Simulation summary

## rock-salt MgS
LAK results
directionally averaged hole effective mass (harmonic mean): 0.567 m₀

## sinoite (Si₂N₂O), P = 1.5 GPa
AM05 results
calculated minimum vertical band gap: 5.422 eV